Calculated properties

crystal, space group, theory, electron DOS effective mass [m_0], effective density of states at the conduction band edge at 300 K [per cm³], separation between the lowest conduction band and the next one of the same spin [eV], effective mass of holes [m_0], density-of-states mass md* for holes [m_0], valence band effective density of states Nv at 300 K [per cm³]
Fe2RaS4, No. 87, DFT-r2SCAN, 8.3, 6e+20, 0.05, 1.9, 6.4, 4.1e+20